{"formula": "hexagonal AgCaSb", "sg": "P6₃mc", "xc": "r²SCAN+rVV10", "density [g/cm3]": 6.08, "energy relative to competing phases [meV/atom]": 6, "crystal binding energy relative to isolated atoms [eV per atom]": 3.53}
{"formula": "rhombohedral RhLi₂F", "sg": "R-3m", "xc": "PBEsol", "electrical resistivity at 300 K [μΩ·cm]": 14.2}